Task: estimate the transition-state theory on r2SCAN+rVV10 result for the reaction SbH* → Sb* + H* (decomposition of an adsorbed fragment; the group's H moves to a surface Si atom that is two bonds from its site) bridging the two atoms of one dimer (Si and Si) on Si(001) 2×1 surface without co-adsorbates (2.36 nm² cell) (remark: this method missed its lab check on barriers).
Answer: log10 of the rate constant of crossing the barrier in s⁻¹ (400 °C) 10.1, log10 of the rate constant of crossing the barrier in s⁻¹ (600 °C) 10.7, log10 of the rate constant of crossing the barrier in s⁻¹ (800 °C) 11.1 and log10 of the rate constant of crossing the barrier in s⁻¹ (1000 °C) 11.4